| crystal | system | theory | remark | lg of the substrate-to-substrate uptake rate ratio, Mo(110) divided by SiO2, T = 150 °C | lg of the substrate-to-substrate uptake rate ratio, Mo(110) divided by SiO2, T = 250 °C |
|---|---|---|---|---|---|
| bare Mo(110) surface relative to amorphous SiO2 with 4.1 OH nm⁻² | initial uptake of tricarbonyl(trimethylenemethane)ruthenium after the inhibitor butylphosphonic acid (100 Pa; a layer with a one-molecule gap in each cell wherever it stays), under 10 Pa of precursor | transition-state theory on optB88-vdW//r²SCAN+rVV10 (no better than guessing on published processes) | r2SCAN+rVV10 missed its lab check on sticking probabilities; first steps on ideal surfaces, not a film's selectivity; one patch of a glass that a learned potential made; the reference surface relaxed to a lower form; the slab has a lower form; this approach missed its lab check on selectivity; uptake on Mo(110) may be too low; uptake on SiO2 may be too high | -46.2 | -37.6 |